Simulation summary

When the reaction Cu(dmap)2* → Cu(dmap)* + dmap* on Al/Cu-terminated η2-CuAl(001) (axes b < c < a) (dmap: 1-dimethylamino-2-propoxide) is calculated with harmonic transition-state theory on optB88-vdW//rev-vdW-DF2 (remark: the same calculation in rev-vdW-DF2 missed its lab check on barriers; the saddle has no imaginary mode on a rigid slab; it probably has a faster way to split), the log10 of the forward rate constant in s⁻¹ (200 °C) is 8.0, the log10 of the forward rate constant in s⁻¹ (300 °C) is 9.1, the log10 of the forward rate constant in s⁻¹ (400 °C) is 9.9, the log10 of the backward rate constant in s⁻¹ (300 °C, per site at unit coverages) is 2.7 and the log10 of the reaction probability per collision from the gas (300 °C) is 0.0. We ran ωB97X-D3(BJ) on the product complex of the gas-phase ligand exchange Hf(N(CH3)2)3Cp + Al(CH3)3 → Hf(N(CH3)2)2(CH3)Cp + Al(N(CH3)2)(CH3)2 (singlet spin state) and found that its Al-N distance (bond that the reaction forms) is 1.92 Å and its Al-N Mayer bond order (bond that the reaction forms) is 0.64.